BaSrRu2O6 (P63/mmc, #194) (at 2 GPa) was studied in PET-OMAD-S (machine-learned potential), where its cell volume per atom equals 12.6 Å^3/atom.